Task: estimate the PET-MAD-S 1.6 (machine-learned potential) result for the (11-20) surface of Sn5C4Ge (R3m) (3.7 Å film).
Answer: γ_surf 0.95 J m-2

Task: estimate the DFT-PBEsol result for the (1 0 0) surface plane of epsilon-dititanium nitride (P4₂/mnm) (12.3 Å film).
Answer: γ_surf 3.10 J m-2

Task: estimate the vdW-DF2 result for the (112̄0) surface plane of VTiCN (R3m) (7.3 Å film) (remark: doubtful: it includes the strain energy of another functional's geometry).
Answer: γ_surf 2.48 J m-2

Task: estimate the MEAM (force field) result for the (1 1 1) surface plane of tungsten (Im3̄m) (14.6 Å film).
Answer: γ_surf 4.00 J m-2
Experiment gives W (Im-3m) a mean surface energy of 2.765 J/m².

Q: What does Stillinger-Weber (force field) give for the (112̄0) surface plane of ordered Cd₀.₅Zn₀.₅S (R3m) (5.9 Å film)?
A: The γ_surf is 1.02 J m-2.

Q: What does LAK give for the (110) surface of zinc-blende GaAs (F-43m) (6.0 Å film) (remark: doubtful: it includes the strain energy of another functional's geometry)?
A: The γ_surf is 0.74 J m-2.
In the lab, it shows a surface energy of 0.73 J/m² (single crystal, (110) face, indentation bend fracture).

Task: estimate the DFT-PBEsol result for the (1 1 0) surface plane of chalcopyrite silver gallium selenide (I4̄2d) (8.4 Å film).
Answer: γ_surf 0.34 J m-2

Q: What does PW91 give for the (112̄0) surface plane of InGaBP₃ (P3m1) (7.5 Å film) (remark: doubtful: it includes the strain energy of another functional's geometry)?
A: The γ_surf is 0.29 J m-2.